a free-standing (001) film of 6 cation layers cut from monoclinic (P21/c) ZrO2, with 2 HCl taken up on each face per 27 Å² cell
functional: r²SCAN+rVV10
remark: not checked against measurements
(d_1,2 − d_bulk)/d_bulk for cation planes numbered from the surface (mean over both sides of the slab): 1.4 %
(d_2,3 − d_bulk)/d_bulk for cation planes numbered from the surface (mean over both sides of the slab): 1.1 %
(d_3,4 − d_bulk)/d_bulk for cation planes numbered from the surface (mean over both sides of the slab): 1.0 %

cubic-derived (Fm-3m) HfO₂ (110) film with 5 layers of metal ions and vacuum on both sides, bare, held to its symmetry
functional: r²SCAN+rVV10
remark: this method missed its lab check; keeps its phase only while its symmetry is held
(d_1,2 − d_bulk)/d_bulk for cation planes numbered from the surface (mean over both sides of the slab): -19.2 %
(d_2,3 − d_bulk)/d_bulk for cation planes numbered from the surface (mean over both sides of the slab): 7.6 %

a free-standing (111) film of 8 cation layers cut from polar orthorhombic (Pca21) Hf0.5Zr0.5O2, polar axis c, Hf and Zr in alternate planes, with 1 × (F⁻ added on the positive face and O replaced by F on the negative face) per 45 Å² cell
functional: r²SCAN+rVV10
remark: not checked against measurements
cation interlayer relaxation Δd_1,2 vs. bulk (counted from the P+ surface): 0.2 %
cation interlayer relaxation Δd_2,3 vs. bulk (counted from the P+ surface): -0.2 %
cation interlayer relaxation Δd_3,4 vs. bulk (counted from the P+ surface): -0.1 %
cation interlayer relaxation Δd_4,5 vs. bulk (counted from the P+ surface): -0.1 %
cation interlayer relaxation Δd_5,6 vs. bulk (counted from the P+ surface): -0.1 %
cation interlayer relaxation Δd_6,7 vs. bulk (counted from the P+ surface): 0.1 %

a free-standing (110) film of 4 cation layers cut from cubic (fluorite, Fm-3m) CeO2, bare
functional: r²SCAN+rVV10
remark: this method missed its lab check
(d_1,2 − d_bulk)/d_bulk for cation planes numbered from the surface (mean over both sides of the slab): -16.6 %
(d_2,3 − d_bulk)/d_bulk for cation planes numbered from the surface (mean over both sides of the slab): 13.6 %